{"formula": "(001) orthorhombic Si6 Ti2 W1 surface", "sg": "C222", "case": "slab thickness = 12.9 Å", "xc": "r²SCAN", "remark": "doubtful: it includes the strain energy of another functional's geometry", "surface energy γ [J m-2]": 2.1}
{"formula": "TiNbSi2", "sg": "Immm", "case": "(100) surface, 5.4 Å film", "xc": "PET-MAD-S 1.6 (machine-learned potential)", "surface energy γ [J m-2]": 2.0}
{"formula": "(11-20) rhombohedral C2 Si1 Zr1 surface", "sg": "R3m", "case": "slab thickness = 8.2 Å", "xc": "PET-OMat-S (machine-learned potential)", "surface energy γ [J m-2]": 1.1}
{"formula": "(100) monoclinic Al5 Co2 surface", "sg": "C2/m", "case": "slab thickness = 4.2 Å", "xc": "optB88-vdW", "remark": "doubtful: it includes the strain energy of another functional's geometry", "surface energy γ [J m-2]": 1.7}
{"formula": "beta-Si3N4", "sg": "P63/m", "case": "(0001) surface, 5.8 Å film", "xc": "GGA-PBE", "remark": "doubtful: it includes the strain energy of another functional's geometry", "surface energy γ [J m-2]": 2.6, "experimental value": "Si3N4 (phase not stated): mean surface energy 1.8 J/m² (powder, clean, not oxidised)"}
{"formula": "(100) orthorhombic Au1 Cu1 surface", "sg": "Pmmn", "case": "slab thickness = 5.6 Å", "xc": "DFT-LDA", "remark": "doubtful: it includes the strain energy of another functional's geometry", "surface energy γ [J m-2]": 1.7}
{"formula": "rock-salt PbSe", "sg": "Fm-3m", "case": "(110) surface, 4.3 Å film", "xc": "GGA-PBEsol", "surface energy γ [J m-2]": 0.3}
{"formula": "(110) rock-salt ZrN surface", "case": "slab thickness = 9.6 Å", "xc": "GGA-PBEsol", "surface energy γ [J m-2]": 2.8}
{"formula": "(11-20) trigonal Al2 In1 Sb1 Sr1 surface", "sg": "P3m1", "case": "slab thickness = 9.0 Å", "xc": "GGA-PBE", "remark": "doubtful: it includes the strain energy of another functional's geometry", "surface energy γ [J m-2]": 0.4}
{"formula": "(11-20) trigonal Al2 C2 Nb1 Ti3 surface", "sg": "P3m1", "case": "slab thickness = 4.6 Å", "xc": "PET-OMat-S (machine-learned potential)", "surface energy γ [J m-2]": 2.4}
{"formula": "(10-10) trigonal Fe1 Mn1 Te2 surface", "sg": "P-3m1", "case": "slab thickness = 3.5 Å", "xc": "AM05", "remark": "doubtful: it includes the strain energy of another functional's geometry", "surface energy γ [J m-2]": 0.7}
{"formula": "(001) B32 NaTl surface", "case": "slab thickness = 7.5 Å", "xc": "GGA-PBEsol", "surface energy γ [J m-2]": 0.4}
{"formula": "TiTaCN", "sg": "R3m", "case": "(11-20) surface, 7.7 Å film", "xc": "GGA-PBEsol", "surface energy γ [J m-2]": 3.3}
{"formula": "(100) orthorhombic Ni1 Pt1 W1 surface", "sg": "Imm2", "case": "slab thickness = 4.1 Å", "xc": "DFT-LDA", "remark": "doubtful: it includes the strain energy of another functional's geometry", "surface energy γ [J m-2]": 3.0}
{"formula": "(100) tetragonal Cl5 Li2 Lu1 surface", "sg": "I4/m", "case": "slab thickness = 12.1 Å", "xc": "RPBE", "remark": "doubtful: it includes the strain energy of another functional's geometry", "surface energy γ [J m-2]": 0.3}
{"formula": "PdSe2", "sg": "Pa-3", "case": "(100) surface, 12.4 Å film", "xc": "r²SCAN", "remark": "doubtful: it includes the strain energy of another functional's geometry", "surface energy γ [J m-2]": 0.3}
{"formula": "(110) body-centered cubic Au surface", "case": "slab thickness = 11.5 Å", "xc": "EAM (force field)", "surface energy γ [J m-2]": 0.8, "experimental value": "Au (Fm-3m): mean surface energy 1.4 J/m² (solid-vapor)"}
{"formula": "Mn2V2O7", "sg": "C2/m", "case": "(110) surface, 15.0 Å film", "xc": "PBE+U", "remark": "doubtful: it includes the strain energy of another functional's geometry", "surface energy γ [J m-2]": 0.4}
{"formula": "GaAlNAs", "sg": "P3m1", "case": "(11-20) surface, 3.5 Å film", "xc": "PET-MAD-S 1.6 (machine-learned potential)", "surface energy γ [J m-2]": 0.1}
{"formula": "MoIr", "sg": "P-6m2", "case": "(11-20) surface, 5.5 Å film", "xc": "PET-OMAD-S (machine-learned potential)", "surface energy γ [J m-2]": 3.1}
{"formula": "(0001) rhombohedral Mn1 W3 surface", "sg": "R-3m", "case": "slab thickness = 3.6 Å", "xc": "MACE-MPA-0 (machine-learned potential)", "surface energy γ [J m-2]": 3.1}
{"formula": "(001) monoclinic Al4 Ge1 O8 surface", "sg": "C2/m", "case": "slab thickness = 7.6 Å", "xc": "rigid-ion Morse (force field)", "surface energy γ [J m-2]": 2.2}
{"formula": "(10-10) 1T-IrTe₂ surface", "case": "slab thickness = 3.4 Å", "xc": "PET-MAD-S 1.6 (machine-learned potential)", "surface energy γ [J m-2]": 0.7}
{"formula": "(001) orthorhombic As1 Mn1 surface", "sg": "Pnma", "case": "slab thickness = 11.9 Å", "xc": "MACE-MPA-0 (machine-learned potential)", "surface energy γ [J m-2]": 1.0}
{"formula": "(001) ε-CoSi surface", "case": "slab thickness = 8.8 Å", "xc": "GGA-PBEsol", "surface energy γ [J m-2]": 2.2}
{"formula": "(110) zinc-blende HgTe surface", "case": "slab thickness = 9.2 Å", "xc": "PET-OMat-S (machine-learned potential)", "surface energy γ [J m-2]": 0.1}
{"formula": "(110) half-Heusler TiCoSb surface", "sg": "F-43m", "case": "slab thickness = 10.4 Å", "xc": "r²SCAN", "surface energy γ [J m-2]": 1.9}
{"formula": "(11-20) trigonal ordered In₀.₂₅Ga₀.₇₅As₀.₅Sb₀.₅ surface", "sg": "P3m1", "case": "slab thickness = 10.7 Å", "xc": "PET-MAD-S 1.6 (machine-learned potential)", "surface energy γ [J m-2]": 0.4}
{"formula": "(100) orthorhombic Al1 Pd4 Zn1 surface", "sg": "Pmn2₁", "case": "slab thickness = 4.1 Å", "xc": "PET-MAD-S 1.6 (machine-learned potential)", "surface energy γ [J m-2]": 1.6}
{"formula": "(100) tetragonal Hf1 O2 surface", "sg": "P4₂/nmc", "case": "slab thickness = 8.9 Å", "xc": "LAK", "remark": "doubtful: it includes the strain energy of another functional's geometry", "surface energy γ [J m-2]": 1.8}
{"formula": "(100) orthorhombic O4 Ru1 V1 surface", "sg": "Cmmm", "case": "slab thickness = 9.8 Å", "xc": "GGA-PBE", "remark": "doubtful: it includes the strain energy of another functional's geometry", "surface energy γ [J m-2]": 0.9}
{"formula": "(001) B20 CoGe surface", "sg": "P2₁3", "case": "slab thickness = 6.8 Å", "xc": "GGA-PBE", "remark": "doubtful: it includes the strain energy of another functional's geometry", "surface energy γ [J m-2]": 1.3}